Calculated properties

## BaGe2Te4 [I4/m, tetragonal]
r²SCAN+rVV10 results
states at the Fermi level per eV per atom of its element (Ba 5d): 0.11
states at the Fermi level per eV per atom of its element (Ge 4s): 0.18
states at the Fermi level per eV per atom of its element (Ge 4p): 0.12
states at the Fermi level per eV per atom of its element (Te 5s): 0.010
states at the Fermi level per eV per atom of its element (Te 5p): 0.24

## Y3RuAg2 [P4/mmm]
r2SCAN results
interband ε2 (0.5 eV): 47
interband ε2 (0.75 eV): 31
interband ε2 (1 eV): 26
interband ε2 (1.25 eV): 19
interband ε2 (1.5 eV): 16
interband ε2 (2 eV): 13

## La2PtSn2 [C2/m]
r2SCAN results
elastic constant (C46): 2.0 GPa

## ZrPdP [P-62m]
r2SCAN results
interband ε2 (3 eV): 14
interband ε2 (5 eV): 9.7

## Sc5Si2Te [I4/mcm, tetragonal]
r2SCAN results
resistivity times mean free path along worst axis: 28.1 ×10⁻¹⁶ Ω m²
spin polarisation of current: 6 %

## Cu3La3Sb4 [I-43d, cubic]
r2SCAN results
volume: 24.2 Å³ per atom

## Br6GaTlU [P-31c, trigonal]
HSE06 results
sizes of the largest moments within atomic spheres (U): 1.95 μB

## Au3Ca6Zn [P2_1/m, monoclinic]
r2SCAN results
states at Fermi level with spin-orbit coupling: 0.60 per eV per atom

## calcium orthotellurate [R3, rhombohedral]
r2SCAN results
electron mass (in the ab plane): 0.63 m_e
electron mass (along c): 0.56 m_e

## AuCuNa4P2 [C2/m, monoclinic]
r2SCAN results
nearest neighbours (Cu–P): 2.23 Å
nearest neighbours (Au–P): 2.40 Å
nearest neighbours (Na–P): 2.94 Å

## AuGaMg3 [C2/m, monoclinic]
r2SCAN results
states at the Fermi level: 0.33 per eV per atom

## Cs3RbAu2P2 [Pm]
r²SCAN + SOC results
valence spin splitting: 0.00 meV
valence spin splitting coefficient α: 0.07 eV Å
conduction spin splitting: 0.00 meV
conduction spin splitting coefficient α: 0.13 eV Å